{"compound": "Fe-Co-Zn compound FeCo3Zn4", "space_group": "P4/mmm, No. 123", "system": "+3% (001) biaxial strain", "method": "r2SCAN", "out-of-plane strain normal to (001) [%]": -3.950}
{"compound": "Fe-Rh-Pt compound Fe2Rh5Pt", "space_group": "I4/mmm, No. 139", "system": "+3% (001) biaxial strain", "method": "r2SCAN", "out-of-plane strain normal to (001) [%]": -3.356}